VCu7Ru [Imm2] was studied in MACE-MPA-0 (machine-learned potential), where its bulk modulus equals 144 GPa.
Within LDA, SnGe7Se8 [Cm] (remark: doubtful) is found to have a mean electron mass of 0.23 m_e.
Within LDA, Ni3Pd2Ag3 [C2, monoclinic] is found to have a density of states within about 0.4 eV of the Fermi level of 1.389 states/eV per atom, a spin polarisation near the Fermi level of -41.49 % and a largest spin moment on one atom of 0.476 μB.
A neutral Ga vacancy in Al3GaSb3As [R3m] (32-atom cell) was studied in PBEsol (remark: doubtful: the moment doesn't fit the electron count, so bands are partly filled on this k-mesh), where its net spin moment of the cell equals 1.488 μB and its largest spin moment on one atom equals 0.100 μB.
The (111) surface of L12 MnPd3 [Pm-3m] (4.4 Å film) was studied in PBEsol+SOC, where its largest spin moment on one atom equals 3.998 μB and its largest orbital moment on one atom, in size equals 0.015 μB.
The (100) surface of Ti2Ta2Zn [Fmmm] (3.5 Å film) was studied in r²SCAN+SOC, where its surface energy equals 2.19 J/m2.
a (110)-oriented Rb2PdF3Cl surface [Amm2, orthorhombic] (5.3 Å film) was studied in r²SCAN, where its ionization energy equals 5.00 eV.
Within LDA, Pb2ScBiO6 [R-3, rhombohedral] (remark: doubtful: it includes the strain energy of another functional's geometry) is found to have an energy of formation of -1.88 eV/atom.
Within r²SCAN, a neutral vacancy on the C sublattice in TaNbCN [P63mc, hexagonal] (32-atom cell, from the pure elements) is found to have a defect formation energy of 1.53 eV.
Within PBEsol, ordered BaSrHf0.5Ti0.5S4 [Amm2, orthorhombic] is found to have a volume of 24.9 Å³/atom.
CaPtGe [P21/c, monoclinic] was studied in HSE06, where its calculated band gap equals 0.00 eV.
V5Sn [Cmmm, orthorhombic] was studied in PBEsol (remark: without LO-TO splitting), where its top optical phonon equals 336 cm-1.
a (010)-oriented Zr2IrZn surface [P21/m, monoclinic] (6.5 Å film) was studied in optB88-vdW, where its work function equals 3.36 eV.
Within OFR2, Fe2Al [P-3m1] is found to have a net moment of 1.45 μB/atom.
a (100)-oriented InGa4Al surface [C2/m, monoclinic] (10.2 Å film) was studied in PBEsol, where its work function equals 4.16 eV.
Ba2HfNbO6 [Fm-3m, cubic] was studied in PBEsol, where its Poisson's ratio (Hill average) equals 0.271, its longitudinal speed of sound in a polycrystal equals 6.350 km/s, its transverse speed of sound in a polycrystal equals 3.558 km/s and its elastic Debye temperature equals 490.8 K.
Within HISS, V substituting for Mo in α-MoO3 [Pnma] (25% V) (remark: doubtful) is found to have a calculated widest gap near the Fermi level of 1.820 eV. Experiment gives undoped MoO3 (Pnma) an optical gap of 3.05 eV (direct edge, optical spectra).
Ga on the Mg site in BaMgCu2 [R-3m, rhombohedral] (1 in 8) was studied in optB88-vdW (remark: doubtful: it includes the strain energy of another functional's geometry), where its substitution energy equals -0.39 eV.
YPt2Si [Pnma, orthorhombic] was studied in MACE-MPA-0 (machine-learned potential), where its volume equals 17.7 Å³/atom.
Within MACE-MPA-0 (machine-learned potential), Ti3VC2N2 [Cm] (remark: without LO-TO splitting) is found to have a top optical phonon of 660 cm-1.
Within HSE06, a film, in (110) orientation, of CdO (about 11 Å thick, with Mg for the outermost Cd) is found to have an ionization energy of 5.75 eV.
Within PBEsol, a (11-20)-oriented KInO2 surface [P63/mmc, hexagonal] (5.0 Å film) is found to have an ionization energy of 4.35 eV.
BaPt2P [I41/amd, tetragonal] was studied in r²SCAN, where its lattice constant a equals 5.249 Å and its lattice constant c equals 15.19 Å.
Within rVV10, I on the Te site (site 2 of 4) in ordered Hf0.5Ti0.5SeTe [P3m1, trigonal] (1 in 12) is found to have a density of states within about 0.4 eV of the Fermi level of 0.488 states/eV per atom.